First-principles data

| compound | space group | functional | remark | result |
|---|---|---|---|---|
| GdAs31Te16Se32 | Cm | r²SCAN+rVV10 | the magnetic order is undecided | net magnetic moment 0.09 μB/atom |
| Be4P2BrCl | I-42m, No. 121 | r²SCAN+rVV10 | - | volume 16.6 Å³/atom |
| Ge16HF31 | P1, No. 1 | r²SCAN+D4 | - | density 3.89 g/cm³ |
| Zn2Ir2B (100) | Immm, No. 71 | r2SCAN meta-GGA | - | work function 3.87 eV |